{"compound": "orthorhombic YInN2", "space_group": "Pnma, No. 62", "method": "HSE06", "total magnetic moment per atom [Bohr magnetons per atom]": 0.0}
{"compound": "tetragonal CuHg2BSe4", "space_group": "I-42m, No. 121", "method": "r2SCAN+rVV10", "total magnetic moment per atom [Bohr magnetons per atom]": 0.0}
{"compound": "YAG (Y3Al5O12)", "method": "r²SCAN", "total magnetic moment per atom [Bohr magnetons per atom]": 0.0}
{"compound": "monoclinic ordered AgGaSe0.5S1.5", "space_group": "C2, No. 5", "method": "HSE06", "total magnetic moment per atom [Bohr magnetons per atom]": 0.0}
{"compound": "monoclinic Ti2VO5", "space_group": "C2/c, No. 15", "method": "r²SCAN", "total magnetic moment per atom [Bohr magnetons per atom]": 0.0}
{"compound": "CaV2(PO4)2F2", "space_group": "C2", "method": "r2SCAN+U", "total magnetic moment per atom [Bohr magnetons per atom]": 0.0}
{"compound": "CdSb-type ZnSb", "method": "r²SCAN", "total magnetic moment per atom [Bohr magnetons per atom]": 0.0}
{"compound": "cubic Ti6Sn2C", "space_group": "Fm-3m, No. 225", "method": "r²SCAN", "total magnetic moment per atom [Bohr magnetons per atom]": 0.0}
{"compound": "YMoO3", "space_group": "Pnma", "method": "HSE06+D3", "total magnetic moment per atom [Bohr magnetons per atom]": 0.0}
{"compound": "orthorhombic Ca3AlSb3", "space_group": "Pnma, No. 62", "method": "r2SCAN+rVV10", "total magnetic moment per atom [Bohr magnetons per atom]": 0.0}
{"compound": "tetragonal Ce3Ta2N6", "space_group": "I4/mmm, No. 139", "method": "r²SCAN", "remark": "the magnetic order is undecided", "total magnetic moment per atom [Bohr magnetons per atom]": 0.3}
{"compound": "Ca2AlCrO5", "space_group": "Ima2", "method": "r2SCAN+U", "total magnetic moment per atom [Bohr magnetons per atom]": 0.0}